Computed values

TiSHI in R3m, No. 160 by SevenNet-l3i5+D3(BJ) (machine-learned potential) (remark: without LO-TO splitting) => maximum zone-center phonon frequency (no LO-TO splitting) 1443 cm⁻¹
HfRh5 in Cmmm, +0.5% biaxial strain in the (001) plane by r2SCAN => density of states N(E) averaged over approximately E_F ± 0.2 eV 1.097 states/eV per atom, energy relative to the unstrained structure 0.854 meV atom⁻¹, average of the two in-plane principal stresses (tension taken as positive) 1.786 GPa
HZn2PSe5 in P-1, No. 2 by PBEsol => CBM effective mass 1.13 mₑ
In4AlN3Sb2 in Cm, No. 8 by PBEsol => density of states N(E) averaged over approximately E_F ± 0.2 eV 0.162 states/eV per atom
C20H12As4S4 in C2/c by HSE06+D3(BJ) (remark: doubtful) => CBM effective mass 2.02 mₑ
Nb5CoRu5Pt in Imm2 by PBEsol => density of states N(E) averaged over approximately E_F ± 0.4 eV 0.922 states/eV per atom
Nb4MgC2As in P-6m2, No. 187 by PET-OMAD-S (machine-learned potential) => mean atomic volume 14.9 Å3/atom
Pb4Fe3O8Cl in P4/mmm, No. 123 by WC => net magnetization 0.81 Bohr magnetons per atom
ordered Hf0.5Zr0.5Se1.75Te0.25 in Cm, No. 8, under 6 GPa pressure by vdW-DF-cx => computed electronic band gap 0.00 eV
NaGdO2 in R-3m, No. 166 by PBEsol => net magnetization 1.75 Bohr magnetons per atom
C4Cl3CoO4Ge in R3 by r²SCAN+D3(BJ) => G_H 3.93 GPa, Young's modulus E in the Hill approximation 10.30 GPa, c11 15.54 GPa, c12 8.50 GPa, c13 2.31 GPa
C3H3BrN2O3 in P21/m, No. 11 by HSE06+D3 => mean atomic volume 12.3 Å3/atom
SiCl4 in I-43m by M06-2X => onset of the high-absorption region (α ≥ 10/μm) 10.87 eV, optical reflectivity at a wavelength of 589 nm 3.770 %, index of refraction n for 589 nm light 1.482, absorption index k at 589 nm 0.000, index of refraction n for 193 nm light 1.564, absorption index k at 193 nm 0.000
CoPd4In in Cmmm, No. 65 by r2SCAN => ρ_calc 10.93 g/cc, mean nearest-neighbour distance 2.705 Å, a-axis lattice constant 4.057 Å, lattice parameter b 11.19 Å, unit-cell parameter c 4.012 Å, average distance from the Co site to its 12 nearest neighbors 2.760 Å
B7NP6 in I-4m2, No. 119, +1.5% (001) biaxial strain by mBJ => CBM effective mass 0.40 mₑ
SrTaNiAs2 in I-4m2, No. 119 by HISS => density of states N(E) averaged over approximately E_F ± 0.2 eV 0.499 states/eV per atom